Task: estimate the r2SCAN result for Ni interstitial in amorphous SiBCN with an H content of 8% (defect charge 0, ensemble average over cells) (remark: not checked against measurements; the glass is a bond-switching model; the guest binds to a flaw of the glass in some cells; a lower path may be missing).
Answer: diffusion barrier for 10 Å of travel starting at the global-minimum site 2.80 eV

Q: What does HSE06 on r²SCAN geometries give for an extra Rh atom in amorphous TiSi2O6 (charge +1, mean over cells) (remark: not checked against measurements; a learned potential made the glass)?
A: The diffusion barrier for 10 Å of travel starting at the global-minimum site is 1.24 eV.

Q: What does HSE06 on r²SCAN geometries give for an isolated Rh atom dissolved in bond-switching-generated amorphous SiO₂ of standard density (defect charge 0, ensemble average over cells) (remark: not checked against measurements; the glass is a bond-switching model)?
A: The diffusion barrier for 10 Å of travel starting at the global-minimum site is 1.12 eV.

Q: What does DD-PBE0 on r²SCAN geometries give for an extra Mo atom in amorphous SiOₓ with x = 1.5 (charge 0, mean over cells) (remark: not checked against measurements; the glass is a bond-switching model; an electronic state is unsure)?
A: The diffusion barrier for 10 Å of travel starting at the global-minimum site is 3.70 eV.

Task: estimate the HSE06 on r²SCAN geometries result for an extra Au atom in amorphous Si2N2O (charge 0, mean over cells) (remark: not checked against measurements; a learned potential made the glass; charge or spin leaves the guest in some cells; a lower path may be missing).
Answer: diffusion barrier for 10 Å of travel starting at the global-minimum site 2.30 eV

Task: estimate the HSE06 on r²SCAN geometries result for one extra Ag atom in porous carbon-doped silicon oxide (SiCOH) with two methyl groups for each three Si (defect charge 0, ensemble average over cells) (remark: not checked against measurements; the glass is a bond-switching model).
Answer: diffusion barrier for 10 Å of travel starting at the global-minimum site 0.04 eV

Q: What does r²SCAN+rVV10 on r²SCAN geometries give for Mn_i in amorphous HfSiO₄ (defect charge +2, ensemble average over cells) (remark: not checked against measurements; a learned potential made the glass)?
A: The diffusion barrier for 10 Å of travel starting at the global-minimum site is 1.75 eV.

Task: estimate the PBEsol on r²SCAN geometries result for Y_i in amorphous Ta₂O₅ (defect charge +3, ensemble average over cells) (remark: not checked against measurements; a learned potential made the glass).
Answer: diffusion barrier for 10 Å of travel starting at the global-minimum site 2.51 eV

Q: What does PBEsol on r²SCAN geometries give for Rh_i in amorphous Nb₂O₅ (defect charge 0, ensemble average over cells) (remark: not checked against measurements; a learned potential made the glass)?
A: The diffusion barrier for 10 Å of travel starting at the global-minimum site is 1.17 eV.

Q: What does DD-PBE0 on r²SCAN geometries give for an extra Ti atom in OSG (SiCOH) with a methyl group on every Si (defect charge 0, ensemble average over cells) (remark: not checked against measurements; the glass is a bond-switching model; a saddle is unconfirmed; an electronic state is unsure; a lower path may be missing)?
A: The diffusion barrier for 10 Å of travel starting at the global-minimum site is 4.29 eV.

Q: What does HSE06 on r²SCAN geometries give for Al_i in amorphous La₂Hf₂O₇ (defect charge +3, ensemble average over cells) (remark: not checked against measurements; a learned potential made the glass; a lower path may be missing)?
A: The diffusion barrier for 10 Å of travel starting at the global-minimum site is 3.02 eV.

Task: estimate the r²SCAN+rVV10 on r²SCAN geometries result for Ir_i in amorphous Y₂O₃ (defect charge 0, ensemble average over cells) (remark: not checked against measurements; a learned potential made the glass).
Answer: diffusion barrier for 10 Å of travel starting at the global-minimum site 3.07 eV

Task: estimate the DD-PBE0 on r²SCAN geometries result for Ru_i in amorphous MgAl₂O₄ (defect charge +1, ensemble average over cells) (remark: not checked against measurements; a learned potential made the glass; a lower path may be missing).
Answer: diffusion barrier for 10 Å of travel starting at the global-minimum site 2.30 eV

Q: What does PBEsol on r²SCAN geometries give for an extra Ni atom in OSG (SiCOH) with a methyl group on every Si (defect charge 0, ensemble average over cells) (remark: not checked against measurements; the glass is a bond-switching model)?
A: The diffusion barrier for 10 Å of travel starting at the global-minimum site is 1.05 eV.

Task: estimate the r²SCAN+rVV10 on r²SCAN geometries result for Al_i in amorphous MgAl₂O₄ (defect charge +3, ensemble average over cells) (remark: not checked against measurements; a learned potential made the glass; a lower path may be missing).
Answer: diffusion barrier for 10 Å of travel starting at the global-minimum site 3.23 eV